MACE-MPA-0 (machine-learned potential) run on ScNbRuFe in F4̄3m, no. 216 finished: formation energy = -0.3 eV per atom
SCAN run on BeZn3Se2STe in Cm (remark: doubtful: it includes the strain energy of another functional's geometry) finished: formation energy = -0.7 eV per atom
r2SCAN meta-GGA run on V6PtCd in Pm-3 finished: formation energy = -0.1 eV per atom
PET-OMat-S (machine-learned potential) run on Cd₂Hg₂ZnSe₅ in R3m, no. 160 finished: formation energy = -0.5 eV per atom
LAK run on Zn₂SiGeSb₄ in I4̄, no. 82 (remark: doubtful: it includes the strain energy of another functional's geometry) finished: formation energy = -0.1 eV per atom
DFT (PBEsol) run on MgMnNi₂C in P4/mmm, no. 123 (remark: not the ground state) finished: formation energy = -0.1 eV per atom
DFT (PBEsol) run on CdPb₃S₃Se in R3m, no. 160 finished: formation energy = -0.4 eV per atom
HSE06 hybrid DFT run on MoCu in Amm2, no. 38 (remark: doubtful: it includes the strain energy of another functional's geometry) finished: formation energy = 0.4 eV per atom
PBEsol+SOC run on HfScB4 in P6/mmm, 1 + 1 superlattice finished: formation energy = -1.0 eV per atom
DFT (PBEsol) run on cobalt monoboride (CoB) in Pnma, no. 62 finished: formation energy = -0.5 eV per atom
WC run on Zn₃PI₃ in Pm, no. 6 finished: formation energy = -0.5 eV per atom
r2SCAN+rVV10 run on LaZnGa in Ima2, no. 46 (remark: doubtful: it includes the strain energy of another functional's geometry) finished: formation energy = -0.6 eV per atom
DFT (PBEsol) run on BeHg2Zn2S5 in R3m finished: formation energy = -0.5 eV per atom
DFT (PBEsol) run on Y₂AlGaN₄ in C2/m, no. 12 finished: formation energy = -1.1 eV per atom
optB86b-vdW run on Hf₂TiRu₃Fe₃Sn₃ in Imm2, no. 44 (remark: doubtful: it includes the strain energy of another functional's geometry) finished: formation energy = -0.4 eV per atom
DFT (PBEsol) run on ZrMoW₂N₂ in Amm2, no. 38 finished: formation energy = -0.5 eV per atom
DFT (PBEsol) run on IrAlCu2 in P4mm finished: formation energy = -0.3 eV per atom
r2SCAN meta-GGA run on PtRh₃ in P4/mmm, no. 123 finished: formation energy = 0.0 eV per atom
DFT (PBEsol) run on MnFe₂Ni in R3̄m, no. 166 (remark: doubtful) finished: formation energy = 0.0 eV per atom
HSE06 hybrid DFT run on Mg₃InGaO₆ in R3m, no. 160 (remark: doubtful: it includes the strain energy of another functional's geometry) finished: formation energy = -2.4 eV per atom
PET-MAD-S 1.6 (machine-learned potential) run on Na₃Li₃H₄At₂ in C222, no. 21 finished: formation energy = -0.6 eV per atom
DFT-LDA run on Cs₂SrMnBr₆ in P3̄m1, no. 164 (remark: doubtful: it includes the strain energy of another functional's geometry) finished: formation energy = -1.8 eV per atom
DFT-LDA run on Mg₂SeTe in P4/mmm, no. 123 finished: formation energy = -1.1 eV per atom
MACE-MPA-0 (machine-learned potential) run on AuAg in I41/amd finished: formation energy = -0.1 eV per atom [expt.: Ag0.5Au0.5 (alloy, Fm-3m): formation enthalpy = -0.95 kcal/mol (solid solution)]